Computed values

We ran GGA-PBEsol on Sn$_3$Ge$_3$SeS$_3$Te$_2$ in #8 and found that its E$_{mix}$ (ref. Sn$_3$Ge$_3$Se$_4$Te$_2$ and Sn$_3$Ge$_3$S$_4$Te$_2$, both Cm) is 3.718 meV atom⁻¹.

We ran HSE on Sn3Ge3Se2S2Te2 in Cm (remark: doubtful: it includes the strain energy of another functional's geometry) and found that its E$_{mix}$ (ref. Sn$_3$Ge$_3$Se$_4$Te$_2$ and Sn$_3$Ge$_3$S$_4$Te$_2$, both Cm) is 3.051 meV atom⁻¹.